We ran r²SCAN+rVV10 on a free-standing (001) film of 4 cation layers cut from monoclinic (P21/c) ZrO2 (with 2 × (O replaced by 2 F) on each face per 27 Å² cell) (remark: not checked against measurements) and found that its surface stress along the 5.13 Å cell edge (tensile positive) is 0.27 N/m, its surface stress ⊥ 5.13 Å cell edge (+ tensile, − compressive) is -0.87 N/m and its unsigned shear surface stress along the cell's 5.13 Å side is 1.32 N/m.